One Ne atom in amorphous MgSiO3 was studied in transition-state theory on r2SCAN+rVV10 (remark: not checked against measurements; a learned potential made the glass; uncertain by an order of magnitude or more; a real film may be far more permeable; in some cells counted from a lower form of the glass), where its log10 of the permeability in mol/(m s Pa) (dilute gas, 25 °C, median over 5 cells) equals -41.6, its log10 of the permeability in mol/(m s Pa) (dilute gas, 200 °C, median over 5 cells) equals -31.3, its log10 of the permeability in mol/(m s Pa) (dilute gas, 400 °C, median over 5 cells) equals -26.1 and its log10 of the permeability in mol/(m s Pa) (dilute gas, 900 °C, median over 5 cells) equals -20.8.

Within transition-state theory on r2SCAN on r2SCAN+rVV10 geometries, one He atom in amorphous Sc2O3 (remark: not checked against measurements; a learned potential made the glass; uncertain by an order of magnitude or more; a real film may be far more permeable; in some cells a lower path may be missing) is found to have a log10 of the permeability in mol/(m s Pa) (dilute gas, 25 °C, median over 5 cells) of -44.0, a log10 of the permeability in mol/(m s Pa) (dilute gas, 200 °C, median over 5 cells) of -32.7 and a log10 of the permeability in mol/(m s Pa) (dilute gas, 400 °C, median over 5 cells) of -27.0.

One triplet O2 molecule in amorphous TiSi2O6 (at one cell's bottleneck, in a ring of 3 Ti, 3 Si and 6 O atoms, centred 2.09 Å from the nearest atom of the undisturbed glass, closest contact O to O 2.54 Å) was studied in transition-state theory on r2SCAN+rVV10 (remark: not checked against measurements; a learned potential made the glass; the search can miss sites where the gas takes an electron or reacts; uncertain by an order of magnitude or more; a real film may be far more permeable), where its log10 of the permeability in mol/(m s Pa) (that cell's, dilute gas, 25 °C) equals -28.8, its log10 of the permeability in mol/(m s Pa) (that cell's, dilute gas, 200 °C) equals -23.9, its log10 of the permeability in mol/(m s Pa) (that cell's, dilute gas, 400 °C) equals -21.3 and its log10 of the permeability in mol/(m s Pa) (that cell's, dilute gas, 900 °C) equals -18.6.

Within transition-state theory on r2SCAN+rVV10, one Kr atom in non-crystalline ZrSiO4 (at one cell's bottleneck, in a ring of 3 Zr, 2 Si and 5 O atoms, centred 2.14 Å from the nearest atom of the undisturbed glass, closest contact Kr to O 2.56 Å) (remark: not checked against measurements; a learned potential made the glass; bonds of the glass change; uncertain by an order of magnitude or more; a real film may be far more permeable) is found to have a log10 of the permeability in mol/(m s Pa) (that cell's, dilute gas, 25 °C) of -69.1, a log10 of the permeability in mol/(m s Pa) (that cell's, dilute gas, 200 °C) of -48.9, a log10 of the permeability in mol/(m s Pa) (that cell's, dilute gas, 400 °C) of -38.7 and a log10 of the permeability in mol/(m s Pa) (that cell's, dilute gas, 900 °C) of -28.3.

One triplet O2 molecule in non-crystalline GeSe2 was studied in transition-state theory on r2SCAN+rVV10 (remark: not checked against measurements; a learned potential made the glass; the search can miss sites where the gas takes an electron or reacts; uncertain by an order of magnitude or more; a real film may be far more permeable; in some cells the top is approximate, as no saddle converged), where its log10 of the permeability in mol/(m s Pa) (dilute gas, 25 °C, median over 5 cells) equals -22.0, its log10 of the permeability in mol/(m s Pa) (dilute gas, 200 °C, median over 5 cells) equals -19.2 and its log10 of the permeability in mol/(m s Pa) (dilute gas, 400 °C, median over 5 cells) equals -17.8.

One He atom in non-crystalline CaMgSi2O6 (at one cell's bottleneck, in a ring of 2 Ca, 1 Mg, 1 Si and 4 O atoms, centred 1.98 Å from the nearest atom of the undisturbed glass, closest contact He to Ca 2.15 Å) was studied in transition-state theory on r2SCAN+rVV10 (remark: not checked against measurements; a learned potential made the glass; uncertain by an order of magnitude or more; a real film may be far more permeable), where its log10 of the permeability in mol/(m s Pa) (that cell's, dilute gas, 25 °C) equals -25.1, its log10 of the permeability in mol/(m s Pa) (that cell's, dilute gas, 200 °C) equals -20.8, its log10 of the permeability in mol/(m s Pa) (that cell's, dilute gas, 400 °C) equals -18.6 and its log10 of the permeability in mol/(m s Pa) (that cell's, dilute gas, 900 °C) equals -16.4.